DFT results

According to r²SCAN+rVV10, Sr11InSb9 (space group #45) has a band-gap shift per unit pressure of -26.9 meV/GPa, a calculated V(dE_g/dV) of 0.94 eV and a bulk modulus −V(∂P/∂V) of 35.1 GPa.